Calculated properties

Crystal  Case  Method  Remark  Energy of mixing from GeSe and GeS as such sheets [meV/atom]
ordered GeSe₀.₂₅S₀.₇₅  2D sheet  HSE06  doubtful: it includes the strain energy of another functional's geometry  1.176